- C1 Mo3 N1 Ru1 [Imm2, #44], fixed TiMo3CN cell: SCAN density of states within about 0.2 eV of the Fermi level 0.524 states/eV per atom
- Ga4 Hg1 P4 S1 [R3m, #160]: HSE06 mean electron mass 0.13 electron masses
- Al1 Fe1 Rh2 [P4/mmm, #123]: HSEsol theoretical band gap 0.00 eV
- ordered Zr0.5Ti0.5W2Mo3 [C2/m, #12], fixed ZrTiV4Mo6 cell: PBEsol lowest optical phonon at the zone centre (negative if imaginary) 132.3 cm⁻¹
- Au1 Cu2 Mg1 [P4/mmm, #123]: PET-OMAD-S (machine-learned potential) volume 14.1 Å³ per atom
- As1 In4 N3 [P3m1, #156], [0001] axis strained uniaxially by -2.4%: SOGGA energy relative to the unstrained cell 4.717 meV/atom, uniaxial stress, positive in tension -3.299 GPa
- Cs2 Na2 Po1 Te1 [Imma, #74]: r²SCAN+SOC (remark: doubtful: it includes the strain energy of another functional's geometry) energy of mixing from CsNaPo and CsNaTe in the P4/nmm structure 2.127 meV/atom
- Au2 O5 Sc2 Se2 Sr3 [I4/mmm, #139]: MACE-MPA-0 (machine-learned potential) shear modulus (Hill average) 33.78 GPa, Young's modulus (Hill average) 89.79 GPa, elastic constant C11 154.1 GPa, elastic constant C12 85.44 GPa, elastic constant C13 56.14 GPa, elastic constant C33 108.5 GPa